OsAlO4 (P21/c) | HSE (remark: doubtful) | E_f: -1.78 eV per atom
TiHfCAs (P-6m2) | rVV10 | E_f: -0.85 eV per atom
Pb2HfSnO6 (R3) | r²SCAN | E_f: -2.15 eV per atom
BaHfS3 (C2/m) | r²SCAN | E_f: -2.12 eV per atom
NbAl7 (Fm-3m) | PET-OMat-S (machine-learned potential) | E_f: -0.12 eV per atom
Mg2Hg2SSeTe2 (Cmm2) | revTPSS (remark: doubtful: it includes the strain energy of another functional's geometry) | E_f: -0.60 eV per atom
LiNaMoS4 (I-4) | DFT-LDA (remark: doubtful: it includes the strain energy of another functional's geometry) | E_f: -0.78 eV per atom
Sn3PO4F3 (R3) | vdW-DF2 | E_f: -2.25 eV per atom